DFT results

1. InGaZnO4 (amorphous, low density, 4.75 g/cm³), Zn atom (neighbours O at 1.91, 1.91 and 2.08 Å; H at 1.68 Å; nearest metal Ga at 3.12 Å; 1.68 Å from the defect) at interstitial H (charge -1; as H on metal; nearest metals Zn at 1.7 Å, In at 1.9 Å, In at 3.4 Å, Zn at 3.5 Å and Ga at 3.5 Å): HSE06 ΔSCF on r2SCAN geometries (remark: not checked against measurements; a learned potential made the glass; usually not the lowest form at this charge; includes a lasting rearrangement of the glass; without the cell's charged background, about 0.2 eV higher per unit of positive charge) ΔBE(Zn 2p) relative to the Zn mean in the defect-free film -0.68 eV